Calculated properties

PBEsol gives the (010) face of calcium zinc oxide CaZn₃O₄ (Amm2) (film thickness 3.9 Å) (remark: doubtful: the cells may differ in a second way, such as a distortion that only some of them made, so their differences needn't come from the stated change) a γ_surf of 2.56 J m-2.

LDA gives a (110)-oriented β-Sn surface (film thickness 12.4 Å) (remark: doubtful: it includes the strain energy of another functional's geometry) a γ_surf of 0.74 J m-2. Measurements on Sn (I41/amd) find a mean surface energy of 0.673 J/m² (at melting point, in vacuum, zero creep).